Simulation summary

Calculations on Ba3Zn2As4(010) surface in C2/m (slab thickness = 9.0 Å) with PET-OMat-S+D3(BJ) (machine-learned potential) yield a γ_surf of 0.78 J/m^2. With PBE0@PBE, we obtain for a sheet of CdBiO2Cl in P21/m (1 layer) a VBM depth below vacuum of 8.18 eV. With HSE06@PBE, we obtain for a sheet of Ga2TeSe (remark: doubtful) a conduction band minimum below the vacuum level of 3.54 eV. Calculations on the (11-20) surface of TaCu in R-3m (7.0 Å film) with GGA-PBE yield an average nearest-neighbor distance ⟨dNN⟩ of 2.623 Å, an extent of the slab's atomic coordinates along the surface normal of 5.340 Å and a shortest interatomic distance d_min of 2.523 Å.